{"formula": "tetragonal CsSnCl2Br", "sg": "P4/mmm, tetragonal", "xc": "PET-OMat-S (machine-learned potential)", "elastic stiffness constant C44 [GPa]": 4.62, "highest Γ-point phonon frequency of the simulation cell [cm-1]": 68.47, "Poisson's ratio (Voigt–Reuss–Hill average)": 0.310, "longitudinal wave velocity of the polycrystalline aggregate [km/s]": 3.025, "polycrystalline shear wave velocity [km/s]": 1.587, "Debye temperature (elastic) [K]": 157.9}
{"formula": "GeSSe", "case": "sheet, two layers, turned 180°, Se over Se", "xc": "PBE+D3(BJ)", "remark": "doubtful", "E_vac − E_CBM [eV]": 5.98}
{"formula": "hexagonal TiMoSe4", "sg": "P-6m2, hexagonal", "xc": "PBE", "DOS within ~0.4 eV of E_F [states/eV per atom]": 0.290}
{"formula": "PtS2", "case": "sheet, two layers, parallel, S over S", "xc": "HSE06@PBE", "E_vac − E_CBM [eV]": 4.47}